Computed values

Formula & System & Theory & Remark & Result \\
\hline
fragmentation of Si(CH$_{3}$)$_{2}$(OC(CH$_{3}$)(CHC(CH$_{3}$)(O))) adsorbed on Mo(110) into the surface species Si(CH$_{3}$)$_{2}$ and 2,4-pentanedionate & acac: acetylacetonate & optB88-vdW//rev-vdW-DF2 & not checked against measurements & reaction energy with each species adsorbed separately -0.24 eV \\
clean Ru(0001) & reaction Hf(NMe2)4 → C8H23HfN4* + H* (by C-H scission; Hf(NMe2)4 = tetrakis(dimethylamido)hafnium) at a full inhibitor layer of (dimethylamino)trimethylsilane (bound by SiMe3(NMe2) → SiC5H14N* + ½ H2; 1.9 per nm²), less one molecule per cell,, slab cell with a surface area of 1.57 nm² & r2SCAN+rVV10 & not checked against measurements; the inhibitors move aside, over an unknown barrier & ΔE$_{rxn}$ (separated reactants → adsorbed products) -3.51 eV \\
amorphous Si3N4 with 4.3 NH2 and 4.3 NH per nm² & reaction [C5H7O2]* + RuCpEt(CO)2 → [C5H7O2]Ru(C5H5)Et(CO)* + CO (RuCpEt(CO)2 = dicarbonyl(cyclopentadienyl)(ethyl)ruthenium) at a full inhibitor layer of acetylacetone (enol) (bound by Hacac + NH2* → C5H7O2* + NH3; 3.4 per nm²), less one molecule per cell,, 1.16 nm² cell & optB88-vdW//r2SCAN+rVV10 & not checked against measurements; its edge-sharing tetrahedra may be unusually reactive; one patch of a glass that a learned potential made; the separated products may be too high; the slab has a lower form & reaction energy from the separated reactants to the separated products 0.96 eV \\
surface step IrCl3* + Zn* → IrCl2* + ZnCl* on the (111) face of iridium & - & r2SCAN+rVV10//rev-vdW-DF2 & this method puts whole depositions too far uphill; a bond is so stretched that an adsorbate may be little more than its pieces & reaction energy with each species adsorbed separately -0.54 eV \\
reaction CoCp2* + H* → Co(Cp)* + CpH* on Co/Si-terminated CoSi(100) & - & RPBE//rev-vdW-DF2 & this method puts whole depositions too far uphill & reaction energy with each species adsorbed separately -1.29 eV \\
Ti(NH$_{3}$)F$_{4}$* → Ti(NH$_{2}$)(HF)F$_{3}$* on N/Ti-terminated TiN(100) & - & RPBE//rev-vdW-DF2 & this method puts whole depositions too far uphill & reaction energy with each species adsorbed separately 1.38 eV \\
Al(CH$_{3}$CH(CH$_{2}$)CH$_{3}$)(Cp)* decomposition to Al(Cp)* and CH$_{3}$CH(CH$_{2}$)CH$_{3}$* on CoAl(110) (Al/Co-terminated) & - & RPBE//rev-vdW-DF2 & this method puts whole depositions too far uphill; the program warned about an electronic state & reaction energy with each species adsorbed separately -0.07 eV \\
the reaction NCCHO* → CHCN* + O* on Cu(111) & - & optB88-vdW//rev-vdW-DF2 & not checked against measurements & reaction energy with each species adsorbed separately 0.05 eV \\
Cu$_{2}$O(100) surface bearing 5.6 bridging OH groups per nm², representing the native oxide of copper & reaction O-H* + MoO2Br2 → O-MoOBr2(OH)*, slab cell with a surface area of 1.43 nm² & HSE06-D3(BJ)//r2SCAN+rVV10 & not checked against measurements; its electronic state is in doubt & energy of the adsorbed products relative to the separated reactants, with surface annealing -1.81 eV \\
elementary step *Si$_{2}$H$_{6}$ + *Cl → *SiH$_{3}$SiH$_{2}$ + *HCl on the Si-terminated (011) surface of PtSi (b < a < c setting) & - & RPBE//rev-vdW-DF2 & not checked against measurements & reaction energy with each species adsorbed separately 0.57 eV \\
reaction Rh(MeCp)(chd)* → Rh(cyclo[C(CH2)CHCHCHCH])(chd)* + H* on Rh(111) & chd: 1,3-cyclohexadiene & RPBE//rev-vdW-DF2 & this method puts whole depositions too far uphill & reaction energy with each species adsorbed separately -1.04 eV \\
reaction Cu(hfac)(vtms)* + H* → Cu(vtms)* + Hhfac* on Al-terminated θ-CuAl2(001) & Hhfac: hexafluoroacetylacetone (enol), hfac: hexafluoroacetylacetonate, vtms: vinyltrimethylsilane, SiC5H12 & r2SCAN+rVV10//rev-vdW-DF2 & this method puts whole depositions too far uphill & reaction energy with each species adsorbed separately -0.58 eV \\
surface decomposition of AlH$_{2}$F* to AlH$_{2}$* + F* on the Al termination of Al$_{3}$Ti(110) & - & optB88-vdW//rev-vdW-DF2 & this method puts whole depositions too far uphill & reaction energy with each species adsorbed separately 0.44 eV \\
Si(100)-(2×1) with two H per dimer, one on each dimer atom & reaction Si-H* + RuO4 → Si-(RuO4·H)*, slab cell with a surface area of 1.18 nm² & HSE06-D3(BJ)//r2SCAN+rVV10 & not checked against measurements & energy of the adsorbed products relative to the separated reactants, with surface annealing -3.76 eV \\
organosilicate glass (SiCOH) with 25% of its bridges as Si-CH$_{2}$-Si (Si$_{32}$C$_{16}$O$_{48}$H$_{32}$ model) & reaction Si-C + HCl → Si-Cl + H-C of one molecule with one Si-C bond, lowest of all such bonds tested & r2SCAN+rVV10 & this method missed its lab check on reaction energies; the glass is a bond-switching model & energy change on reaction, starting from the free gas and the gas-free glass (negative when favoured) -1.08 eV \\
AlHBr$_{2}$_ad → AlHBr_ad + Br_ad on Al-terminated γ-TiAl (110) & - & RPBE//rev-vdW-DF2 & this method puts whole depositions too far uphill & reaction energy with each species adsorbed separately 0.22 eV \\
dissociation step *CH$_{2}$CH → *CH$_{2}$ + *CH on the (110) facet of RhAl terminated by both Al and Rh & - & rev-vdW-DF2 & not checked against measurements & reaction energy with each species adsorbed separately 1.03 eV \\
hydroxylated m-ZrO$_{2}$($\bar{1}$11), bridging OH coverage 4.5 nm⁻² & reaction O-H* + Ru(EtCp)(NC4H4) → O-Ru(EtCp)* + pyrrole (Ru(EtCp)(NC4H4) = (ethylcyclopentadienyl)(pyrrolyl)ruthenium), slab cell with a surface area of 1.33 nm² & ωB97M-V//r2SCAN+rVV10 & not checked against measurements & ΔE$_{rxn}$ (separated reactants → adsorbed products) -0.86 eV; reaction energy from the separated reactants to the separated products 0.29 eV; overall reaction energy, separated reactants to separated products (annealed surface) 0.22 eV; energy of desorption of the volatile product 1.15 eV \\
Pt(111) bearing 0.9 terrace Cl per nm² & etch step *PtCl3 + *Cl → PtCl4(g) (the Pt is an adatom, and takes Cl from the terrace), A = 1.07 nm² per surface cell & r2SCAN+rVV10 & not checked against measurements; its electronic state is in doubt & energy change of the surface reaction up to the adsorbed products, without desorption 0.07 eV; reaction energy with the product kept adsorbed in its lowest-energy geometry found 0.01 eV \\
OH-terminated α-Al$_{2}$O$_{3}$(0001) with a bridging-OH coverage of 15.3 per nm² & reaction O-H* + O-SiCl3* → (O)2SiCl2* + HCl (later ligand exchange; following O-H* + SiCl4 → O-SiCl3* + HCl; the grafted Si is bonded to one O of the surface), lateral cell area of 1.37 nm² & ωB97M-V//r2SCAN+rVV10 & not checked against measurements & reaction energy to the separated products 0.88 eV; ΔE$_{rxn}$ (separated products, best site found) 0.56 eV; pre-desorption reaction energy (to adsorbed products) 0.44 eV; energy required to desorb the gaseous product 0.45 eV \\
reaction Mo((CH3)3CNH)((CH3)3CN)(NH2)* → Mo((CH3)3CNH)((CH3)3CN)(NH)* + H* on Mo/N-terminated β-Mo2N(001) & - & r2SCAN+rVV10//rev-vdW-DF2 & this method puts whole depositions too far uphill; the program warned about an electronic state & reaction energy with each species adsorbed separately 0.03 eV \\
the reaction Al(EtCp)Cl* → Al(EtCp)* + Cl* on Al-terminated RuAl(100) & - & r2SCAN+rVV10//rev-vdW-DF2 & this method puts whole depositions too far uphill & reaction energy with each species adsorbed separately 0.40 eV \\
hydrogen-covered germanium (111) surface & reaction SnH4(g) + H* → SnH3* + H2(g) (exchange with a surface group; the two bonds swap partners) at a surface Ge atom, lateral cell area of 1.25 nm² & rev-vdW-DF2//r2SCAN+rVV10 & not checked against measurements; other bonds change too; the product isn't quite the equation's & reaction energy from separated reactants to separated products 0.14 eV; E$_{rxn}$ with the gaseous product still adsorbed, relative to the separated reactants 0.11 eV; energy required to desorb the gaseous product 0.04 eV \\
amorphous SiBCN network in which 8% of the atoms are hydrogen (simulation cell Si$_{28}$B$_{24}$N$_{54}$C$_{8}$H$_{10}$) & reaction Si-C + HBr → Si-Br + H-C of one molecule with one Si-C bond, for one representative 1.96 Å Si–C bond, attacked Si coordinated by 3 N and 1 C, leaving C by 1 B and 3 Si, at 80°, 108° and 134° to the breaking bond & r2SCAN+rVV10 & this method missed its lab check on reaction energies; the glass is a bond-switching model; other bonds change too; this glass's gap and easiest reactions may be those of defects; the molecule splits at another bond first & energy change on reaction, starting from the free gas and the gas-free glass (negative when favoured) -1.63 eV \\